Simulation summary

r2SCAN meta-GGA gives tetragonal Fe3Ru4Si (No. 139) an E_f of -0.19 eV atom⁻¹.
rVV10 gives rhombohedral LiRhS2 (No. 166) (remark: doubtful: it includes the strain energy of another functional's geometry) an E_f of -0.86 eV atom⁻¹.
MS0 predicts that orthorhombic CsRbAgBi (No. 40) has an E_f of -0.36 eV atom⁻¹.
r2SCAN meta-GGA gives trigonal NbMoCdC (No. 164) an E_f of -0.20 eV atom⁻¹.
r2SCAN+D3(BJ)-ATM gives trigonal Ca2YSe3 (No. 164) an E_f of -2.25 eV atom⁻¹.
DFT (PBEsol) predicts that K3RbHgP2 (R3m) has an E_f of -0.36 eV atom⁻¹.
mBEEF predicts that orthorhombic FeCoB2 (No. 26) (remark: doubtful: it includes the strain energy of another functional's geometry) has an E_f of -0.25 eV atom⁻¹.
DFT (PBEsol) predicts that trigonal Fe3Al2Ge (No. 164) has an E_f of -0.34 eV atom⁻¹.